Simulation summary

ScNiNO [Pmmm], neutral V_N, supercell size: 32 atoms, reference: pure elements | DFT-r2SCAN | ΔE_f 2.9 eV
ZnCdSn2O6 [R32] | DFT-r2SCAN (remark: doubtful: the cell and its end members may not have kept one structure) | ΔH_mix relative to CdSnO3 (R-3c) and ZnSnO3 (R-3c) 23.48 meV atom⁻¹
Ga3N2P(100) surface [Imm2], d_slab = 6.8 Å | BEEF-vdW | electron affinity χ 4.2 eV
Ta2SnO6 [C2/c], Cr_Ta, 1 in every 8 substituted | DFT-HSE06 (remark: doubtful: it includes the strain energy of another functional's geometry) | substitution energy 5.6 eV
rock-salt YP [Fm-3m], neutral Y_i, cell size N_atoms = 32 | MS1 | electronic density of states near the Fermi level (within about 0.4 eV) 0.213 states/eV per atom
Co4PdNi(110) surface [Amm2], d_slab = 4.3 Å | DFT-HSE06 | workfunction 4.3 eV
HfTiSiGe [P21/m] | MACE-MPA-0 (machine-learned potential) | E_f -0.7 eV per atom
Ti2Ta2NbRu5 [P4/mmm] | DFT-HSE06 (remark: doubtful: it includes the strain energy of another functional's geometry) | E_f -0.7 eV per atom
AuAlS2(101) surface [P42/m], d_slab = 4.2 Å | MACE-MPA-0 (machine-learned potential) | specific surface energy 0.3 J m⁻²
UV2O6 [P-31m], (11-20) surface, 4.9 Å film | DFT-PBEsol | specific surface energy 0.9 J m⁻²
Ti4InGeN2(11-20) surface [P-6m2], d_slab = 7.6 Å | DFT-HSE06 | computed energy band gap 0.0 eV
RhIn5 [Pmma], Tl substituting for In (site 2 of 4), 1 in 20 | MS-B86bl (remark: doubtful: it includes the strain energy of another functional's geometry) | substitution energy 0.1 eV
SrLaAgSe3(100) surface [P21/m], d_slab = 7.6 Å | DFT-r2SCAN | VBM depth below vacuum 5.0 eV
Ba2VS4(001) surface [I4/mmm], d_slab = 15.6 Å | PBEsol+DMFT | largest long-lived d-shell local moment in the paramagnetic state 0.849 Bohr magnetons | largest instantaneous d-shell magnetic moment 1.905 Bohr magnetons | ratio of the quasiparticle effective mass to the band mass 1.718
Fr2RbSb [P63/mmc], P substituting for Sb, 1 in 8 | DFT-r2SCAN | a-axis length 6.423 Å | c 12.21 Å | doped-site bond distance d_avg, averaged over the 11 nearest neighbours 3.979 Å | relative change in volume per atom -1.981 %
SrPbGeSe4 [Ama2] | LAK (remark: doubtful: it includes the strain energy of another functional's geometry) | ΔH_mix relative to Sr2GeSe4 (Ama2) and Pb2GeSe4 (Ama2) -15.66 meV atom⁻¹
Zn2SnSeS3 [Cm] | PET-MAD-S 1.6 (machine-learned potential) | polycrystalline transverse sound velocity 2.457 km/s | elastic Debye temperature θ_D 285.4 K
Hf2Al(100) surface [I4/mcm], d_slab = 10.1 Å | DFT-PBEsol | electronic density of states near the Fermi level (within about 0.2 eV) 0.846 states/eV per atom
NaLuSeS [P2/m] | DFT-PBEsol | ΔH_mix relative to NaLuSe2 (R-3m) and NaLuS2 (R-3m) 11.17 meV atom⁻¹
Heusler MnCo2Si, Rh_Mn, 1 in every 8 substituted | DFT-r2SCAN | a-axis length 5.603 Å | doped-site bond distance d_avg, averaged over the 8 nearest neighbours 2.454 Å | relative change in volume per atom 1.004 %
TiNb2Ge2 [P4/mbm] | LDA (VWN) | computed energy band gap 0.0 eV
CaLaPt4 [F-43m], Ni_Pt, 1 in every 16 substituted | optB88-vdW | electronic density of states near the Fermi level (within about 0.4 eV) 0.604 states/eV per atom
NiGaSi2O6 [R3] | BLYP | electronic density of states near the Fermi level (within about 0.4 eV) 0.308 states/eV per atom | spin polarisation in the vicinity of the Fermi level -75.76 % | highest spin magnetic moment among all atomic sites 1.234 Bohr magnetons
FeTa2O6 [C2/m] | DFT-PBEsol | E_f -2.4 eV per atom
PbReF6 [R-3], neutral Re_i, supercell size: 32 atoms, reference: pure elements | BEEF-vdW (remark: doubtful: it includes the strain energy of another functional's geometry) | ΔE_f 4.4 eV
Co6Al5CdSi3 [P31m], distant dopant pair | DFT-PBEsol (remark: doubtful) | defect–defect interaction energy (negative if attractive) -0.013 eV
VCoPtPd(100) surface [I-4m2], d_slab = 5.6 Å | DFT-PBEsol (remark: doubtful) | magnetic moment 0.0 Bohr magnetons per atom
MoFe4 [I4/mmm] | PET-OMat-S (machine-learned potential) | volume 12 Å³/atom
wurtzite-derived Zn3MoN4, C_N (site 2 of 3), 1 in every 16 substituted | SCAN0 (remark: doubtful) | computed maximum gap around the Fermi energy 1.996 eV
Ca2CdO3(10-10) surface [P-3m1], d_slab = 11.7 Å | DFT-PBEsol | VBM depth below vacuum 3.5 eV
MnCoAlB2 [Amm2], (010) surface, 8.7 Å film | DFT-HSE06 | electronic density of states near the Fermi level (within about 0.2 eV) 0.253 states/eV per atom
La3VAlS7 [P63], neutral v_S (site 1 of 3), cell size N_atoms = 24 | DFT-HSE06 (remark: not the ground state) | computed maximum gap around the Fermi energy 1.907 eV | computed energy gap between occupied and unoccupied states 1.907 eV | net magnetic moment of the simulation cell (spin only) 6 Bohr magnetons | highest spin magnetic moment among all atomic sites 2.516 Bohr magnetons